First-principles data

Co4Pt5Ni intermetallic (P2/m) by EAM (force field) -> isotropic shear modulus μ (Hill approximation) 64.19 GPa, VRH-averaged elastic modulus E 176.2 GPa, Hill-averaged Poisson ratio 0.373, polycrystalline P-wave velocity 4.388 km s⁻¹, isotropic aggregate VS 1.976 km s⁻¹, Debye temperature from elastic wave velocities 283.5 K
cobalt vanadium rhodium selenide (CoVRhSe4) (Cm) by PET-OMat-S (machine-learned potential) -> isotropic shear modulus μ (Hill approximation) 39.88 GPa, VRH-averaged elastic modulus E 102.7 GPa, Hill-averaged Poisson ratio 0.287, polycrystalline P-wave velocity 4.314 km s⁻¹, isotropic aggregate VS 2.356 km s⁻¹, Debye temperature from elastic wave velocities 301.6 K
cesium aluminum telluride (CsAlTe2) (C2/c) by SevenNet-l3i5 (machine-learned potential) -> isotropic shear modulus μ (Hill approximation) 3.07 GPa, VRH-averaged elastic modulus E 8.12 GPa, Hill-averaged Poisson ratio 0.321, polycrystalline P-wave velocity 1.726 km s⁻¹, isotropic aggregate VS 0.887 km s⁻¹, Debye temperature from elastic wave velocities 83.72 K
BaGeAs2O8 (C2/m) by GGA-PBEsol -> isotropic shear modulus μ (Hill approximation) 42.27 GPa, VRH-averaged elastic modulus E 104.2 GPa, Hill-averaged Poisson ratio 0.233, polycrystalline P-wave velocity 5.029 km s⁻¹, isotropic aggregate VS 2.967 km s⁻¹
Zr2TiMo9 intermetallic (Immm) by SevenNet-l3i5 (machine-learned potential) -> isotropic shear modulus μ (Hill approximation) 27.59 GPa, VRH-averaged elastic modulus E 79.18 GPa, Hill-averaged Poisson ratio 0.435, polycrystalline P-wave velocity 5.140 km s⁻¹, isotropic aggregate VS 1.742 km s⁻¹, Debye temperature from elastic wave velocities 231.0 K
Mg3HgZnSe5 (R3m) by PET-MAD-S 1.6 (machine-learned potential) -> isotropic shear modulus μ (Hill approximation) 17.75 GPa, VRH-averaged elastic modulus E 47.52 GPa, elastic stiffness c11 76.60 GPa, elastic stiffness c12 35.96 GPa, elastic stiffness c13 32.91 GPa, elastic stiffness c33 84.03 GPa
Fe3Cu2 intermetallic (R-3m) by EAM (force field) (remark: not the ground state) -> isotropic shear modulus μ (Hill approximation) 33.22 GPa, VRH-averaged elastic modulus E 91.38 GPa, elastic stiffness c11 204.7 GPa, elastic stiffness c12 95.98 GPa, elastic stiffness c13 68.51 GPa, elastic stiffness c33 226.0 GPa
tin germanide (SnGe) (P6_3mc) by PET-OMAD-S (machine-learned potential) -> isotropic shear modulus μ (Hill approximation) 24.19 GPa, VRH-averaged elastic modulus E 62.19 GPa, total energy with respect to the P21 structure -62.57 meV atom⁻¹, Hill-averaged Poisson ratio 0.285, HV (empirical estimate) 3.652 GPa, polycrystalline P-wave velocity 3.802 km s⁻¹